SiC (F4̄3m), P on C's site at the C core of the 30° Shockley partial, Burgers vector 1/6⟨112⟩, line along ⟨110⟩, glide plane (111), core structure: glide set, with its core atoms paired along the line, one defect per 12.3 Å of line / dielectric-dependent r2SCAN hybrid on r2SCAN geometries (remark: the same calculation in r2SCAN missed its lab check in Si) / binding energy to the dislocation (positive if they attract, charge +1): 1.27 eV
Si (Fd3̄m), interstitial Ar at the Lomer edge dislocation, Burgers vector 1/2⟨110⟩, line along ⟨110⟩, glide plane (001), core structure: 5/7 ring, one defect per 15.4 Å of line / DFT-r2SCAN (remark: this method missed its lab check; the crystal between the cell's cores is strongly sheared) / binding energy to the dislocation (positive if they attract, Fermi level 0.21 eV above the valence band): 3.90 eV / binding energy to the dislocation (positive if they attract, Fermi level 0.54 eV above the valence band): 3.90 eV